Formula & Symmetry & Theory & Result & experiment \\
\hline
Ru4YB4 & I4_1/acd, tetragonal & PBEsol & plasma energy 2.3 eV; root mean square Fermi speed 0.16 ×10⁶ m/s; states of both spins at Fermi level 0.86 per eV per atom; electron phonon coupling lambda 0.69; transport electron phonon coupling 0.72; phonon energy below which half of the transport coupling lies 22 meV & - \\
Ru2TbCP & Cmcm, orthorhombic & r2SCAN & plasma energy 3.2 eV; root mean square Fermi speed 0.45 ×10⁶ m/s; coupling weighted logarithmic mean phonon energy 25 meV; coupling weighted root mean square phonon energy 36 meV; lambda times mean square phonon energy 380 meV²; phonon energy below which half of lambda lies 23 meV & - \\
InAuPtPd & Pmmm, orthorhombic & PBEsol+SOC & plasma energy 3.5 eV; root mean square Fermi speed 0.68 ×10⁶ m/s; coupling weighted logarithmic mean phonon energy 11 meV; coupling weighted root mean square phonon energy 13 meV; lambda times mean square phonon energy 19 meV²; phonon energy below which half of lambda lies 11 meV & - \\
β-niobium monohydride & - & r2SCAN & plasma energy 5.7 eV; root mean square Fermi speed 0.73 ×10⁶ m/s; coupling weighted logarithmic mean phonon energy 23 meV; coupling weighted root mean square phonon energy 50 meV; lambda times mean square phonon energy 760 meV²; phonon energy below which half of lambda lies 20 meV & - \\
NiZr4P & P4/mcc, tetragonal & r2SCAN & plasma energy 2.7 eV; root mean square Fermi speed 0.26 ×10⁶ m/s; states of both spins at Fermi level 0.81 per eV per atom; electron phonon coupling lambda 0.58; transport electron phonon coupling 0.59; phonon energy below which half of the transport coupling lies 18 meV & - \\
NiAs-type PtSb & P6_3/mmc, hexagonal & r2SCAN & plasma energy 6.5 eV; root mean square Fermi speed 0.86 ×10⁶ m/s; coupling weighted logarithmic mean phonon energy 8.0 meV; coupling weighted root mean square phonon energy 10 meV; lambda times mean square phonon energy 68 meV²; phonon energy below which half of lambda lies 7.1 meV & - \\
half-Heusler SnCuMg & - & PBEsol+SOC & plasma energy 6.9 eV; root mean square Fermi speed 1.02 ×10⁶ m/s; states of both spins at Fermi level 0.34 per eV per atom; electron phonon coupling lambda 0.26; transport electron phonon coupling 0.24; phonon energy below which half of the transport coupling lies 17 meV & - \\
Al5Au2Sr & Immm, orthorhombic & r2SCAN & plasma energy 4.9 eV; root mean square Fermi speed 0.82 ×10⁶ m/s; states of both spins at Fermi level 0.27 per eV per atom; electron phonon coupling lambda 0.36; transport electron phonon coupling 0.35; phonon energy below which half of the transport coupling lies 19 meV & - \\
Au2Sc & I4/mmm, tetragonal & PBEsol+SOC & plasma energy 4.4 eV; root mean square Fermi speed 0.62 ×10⁶ m/s; states of both spins at Fermi level 0.35 per eV per atom; electron phonon coupling lambda 0.18; transport electron phonon coupling 0.19; phonon energy below which half of the transport coupling lies 11 meV & - \\
SnPtSm & P-62m, hexagonal & r2SCAN & plasma energy 2.7 eV; root mean square Fermi speed 0.46 ×10⁶ m/s; coupling weighted logarithmic mean phonon energy 10 meV; coupling weighted root mean square phonon energy 12 meV; lambda times mean square phonon energy 27 meV²; phonon energy below which half of lambda lies 10 meV & - \\
Rh2GeAs & Pmc2_1, orthorhombic & r2SCAN & plasma energy 3.6 eV; root mean square Fermi speed 0.69 ×10⁶ m/s; coupling weighted logarithmic mean phonon energy 16 meV; coupling weighted root mean square phonon energy 18 meV; lambda times mean square phonon energy 81 meV²; phonon energy below which half of lambda lies 14 meV & - \\
MAX-phase GaTi2C & - & r2SCAN & plasma energy 3.9 eV; root mean square Fermi speed 0.49 ×10⁶ m/s; states of both spins at Fermi level 0.32 per eV per atom; electron phonon coupling lambda 0.19; transport electron phonon coupling 0.23; phonon energy below which half of the transport coupling lies 31 meV & - \\
SnRhLa & P-62m, hexagonal & PBEsol+SOC & plasma energy 2.6 eV; root mean square Fermi speed 0.25 ×10⁶ m/s; coupling weighted logarithmic mean phonon energy 11 meV; coupling weighted root mean square phonon energy 13 meV; lambda times mean square phonon energy 120 meV²; phonon energy below which half of lambda lies 12 meV & - \\
Ga2Pd2Sm & I4/mmm, tetragonal & r2SCAN & plasma energy 5.5 eV; root mean square Fermi speed 0.58 ×10⁶ m/s; coupling weighted logarithmic mean phonon energy 9.6 meV; coupling weighted root mean square phonon energy 13 meV; lambda times mean square phonon energy 99 meV²; phonon energy below which half of lambda lies 10 meV & - \\
Ni2YGe2 & I4/mmm, tetragonal & r2SCAN & plasma energy (a) 4.5 eV; plasma energy (c) 5.7 eV & - \\
NiWP2 & P6_3/mmc, hexagonal & PBEsol+SOC & plasma energy 3.5 eV; root mean square Fermi speed 0.50 ×10⁶ m/s; states of both spins at Fermi level 0.25 per eV per atom; electron phonon coupling lambda 0.30; transport electron phonon coupling 0.29; phonon energy below which half of the transport coupling lies 14 meV & - \\
Y4GaGe3 & Pmm2 & r2SCAN & plasma energy 3.5 eV; root mean square Fermi speed 0.46 ×10⁶ m/s; states of both spins at Fermi level 0.52 per eV per atom; electron phonon coupling lambda 0.31; transport electron phonon coupling 0.36; phonon energy below which half of the transport coupling lies 17 meV & - \\
ruthenium monoboride (RuB) & P-6m2, hexagonal & r2SCAN & plasma energy 6.0 eV; root mean square Fermi speed 0.74 ×10⁶ m/s; coupling weighted logarithmic mean phonon energy 35 meV; coupling weighted root mean square phonon energy 43 meV; lambda times mean square phonon energy 450 meV²; phonon energy below which half of lambda lies 32 meV & - \\
NiCo3Si8 & Pm-3m, cubic & r2SCAN & plasma energy 5.9 eV; root mean square Fermi speed 0.84 ×10⁶ m/s; coupling weighted logarithmic mean phonon energy 29 meV; coupling weighted root mean square phonon energy 35 meV; lambda times mean square phonon energy 370 meV²; phonon energy below which half of lambda lies 36 meV & - \\
TbAu2Al2 & P4/nmm & r2SCAN & plasma energy 5.6 eV; root mean square Fermi speed 0.75 ×10⁶ m/s; states of both spins at Fermi level 0.41 per eV per atom; electron phonon coupling lambda 0.46; transport electron phonon coupling 0.50; phonon energy below which half of the transport coupling lies 9.3 meV & - \\
AlMoB MAB phase & - & r2SCAN & plasma energy 3.1 eV; root mean square Fermi speed 0.44 ×10⁶ m/s; coupling weighted logarithmic mean phonon energy 32 meV; coupling weighted root mean square phonon energy 42 meV; lambda times mean square phonon energy 380 meV²; phonon energy below which half of lambda lies 31 meV & - \\
TaMoN & P4/nmm & PBEsol+SOC & plasma energy (a) 6.6 eV; plasma energy (c) 2.2 eV & - \\
Pd2DySi2 & I4/mmm, tetragonal & r2SCAN & plasma energy (a) 4.8 eV; plasma energy (c) 7.0 eV & - \\
BaPtSi3 & I4mm & PBEsol+SOC & plasma energy 4.3 eV; root mean square Fermi speed 0.63 ×10⁶ m/s; states of both spins at Fermi level 0.34 per eV per atom; electron phonon coupling lambda 0.46; transport electron phonon coupling 0.44; phonon energy below which half of the transport coupling lies 25 meV & electron–phonon coupling constant = 0.5 (BaNiSn3 type) \\
ZrTe4 & P4/mcc & r2SCAN & plasma energy (a) 1.8 eV; plasma energy (c) 1.4 eV & - \\
CaCu5-type Cu5Y & P6/mmm, hexagonal & r2SCAN & plasma energy (a) 4.9 eV; plasma energy (c) 7.9 eV & - \\
Pt3NiLa2Si4 & P-4m2, tetragonal & PBEsol+SOC & plasma energy 3.9 eV; root mean square Fermi speed 0.41 ×10⁶ m/s; coupling weighted logarithmic mean phonon energy 12 meV; coupling weighted root mean square phonon energy 18 meV; lambda times mean square phonon energy 240 meV²; phonon energy below which half of lambda lies 11 meV & - \\
D022 titanium trialuminide & I4/mmm, tetragonal & r2SCAN & plasma energy (a) 4.5 eV; plasma energy (c) 4.1 eV & - \\
Rh3Sc & Pm-3m, cubic & r2SCAN & plasma energy 6.0 eV; root mean square Fermi speed 0.46 ×10⁶ m/s; states of both spins at Fermi level 0.94 per eV per atom; electron phonon coupling lambda 0.44; transport electron phonon coupling 0.49; phonon energy below which half of the transport coupling lies 18 meV & - \\
ZrAs2 & Pnma & r2SCAN & plasma energy 1.8 eV; root mean square Fermi speed 0.45 ×10⁶ m/s; coupling weighted logarithmic mean phonon energy 19 meV; coupling weighted root mean square phonon energy 21 meV; lambda times mean square phonon energy 66 meV²; phonon energy below which half of lambda lies 21 meV & - \\
Co4Sc5Si10 & P4/mbm, tetragonal & PBEsol & plasma energy 2.9 eV; root mean square Fermi speed 0.33 ×10⁶ m/s; coupling weighted logarithmic mean phonon energy 19 meV; coupling weighted root mean square phonon energy 24 meV; lambda times mean square phonon energy 310 meV²; phonon energy below which half of lambda lies 20 meV & - \\
AlTi2C & R3m, rhombohedral & r2SCAN & plasma energy 3.6 eV; root mean square Fermi speed 0.49 ×10⁶ m/s; states of both spins at Fermi level 0.29 per eV per atom; electron phonon coupling lambda 0.16; transport electron phonon coupling 0.18; phonon energy below which half of the transport coupling lies 33 meV & - \\